Computed values

free-standing (001) slab of polar orthorhombic (Pca21) HfO2 with 6 cation layers, polar along c, added F⁻/H⁺ ion pairs at 1 per 26 Å² cell, anion on the positive face and cation on the negative by r²SCAN+rVV10 (remark: not checked against measurements; sensitive to the arrangement of H; the k-mesh can miss a band edge) -> electron affinity (from the bulk band edge, polarization's positive face) 1.76 eV, electron affinity (from the bulk band edge, polarization's negative face) 1.85 eV